Computed values

| formula | case | functional | remark | (+1/0) charge transition level above the VBM of 4H-SiC [eV] |
|---|---|---|---|---|
| C dangling bond (backed by three Si) with added SH near the interface of SiO2 on the polar faces of 4H-SiC | at a depth of 0.9 Å in 4H-SiC, measured from interface 2 between its C face (000-1) and SiO2 | r2SCAN meta-GGA | one site in one model; a lower structure may be missing; the same calculation in HSE06 missed its lab check | 0.12 |